First-principles data

[r²SCAN] wolframite-type magnesium wolframate [P2/c], gold dopant on a magnesium site, 1 out of 4: cell spin magnetic moment = 1 μB, largest atomic spin magnetic moment = 0.514 μB
[PBEsol+D3(BJ)] CdZn3S2Se2 [Amm2], As substituting for S (next to 2 Cd and 2 Zn), 12.5% As (remark: doubtful): cell spin magnetic moment = 0.300 μB, largest atomic spin magnetic moment = 0.106 μB
[PBEsol] alpha-gallium sesquioxide [R-3c], rhenium dopant on a gallium site, 1 out of 16 (remark: doubtful: the moment doesn't fit the electron count, so bands are partly filled on this k-mesh): cell spin magnetic moment = 2.518 μB, largest atomic spin magnetic moment = 1.375 μB
[r²SCAN] CoSb2O6 [P-31m], neutral Co-on-Sb antisite, 27-atom cell (remark: not the ground state): cell spin magnetic moment = 11 μB, largest atomic spin magnetic moment = 2.856 μB
[HSE06] MgHgZn2S4 [I-42m], Cu substituting for Hg, 1 in 4 (remark: doubtful): cell spin magnetic moment = 1 μB
[r²SCAN] L12-ordered CuAu3, vanadium dopant on a gold site, 1 out of 24 (remark: doubtful): cell spin magnetic moment = 3.309 μB
[HLE16] NbTa2K3O9 [Cmmm], neutral oxygen vacancy (site 2 of 4), 30-atom supercell (remark: doubtful): cell spin magnetic moment = 2 μB
[HSE06] Ga3InN2As2 [R3m], oxygen dopant on a nitrogen site (next to 4 Ga), x_O = 25% (remark: doubtful): cell spin magnetic moment = 0.125 μB, largest atomic spin magnetic moment = 0.030 μB